First-principles data

With DFT-r2SCAN, we obtain for the Σ67 (972)[-111] symmetric tilt grain boundary in fcc Ir a smallest distance between two Ir atoms of 2.39 Å.